DFT (r2SCAN) run on Pt2Ca3Ge3 [P21/m], neutral vacancy on the Ca sublattice (9-fold site), 32-atom host supercell finished: mean outward relaxation of the nearest neighbours around the defect = -0.014 Å, max. displacement of host atoms = 0.558 Å
DFT (r2SCAN) run on Al2Sc [Cmmm], neutral vacancy on the Al sublattice, 72-atom host supercell finished: mean outward relaxation of the nearest neighbours around the defect = -0.189 Å, max. displacement of host atoms = 0.190 Å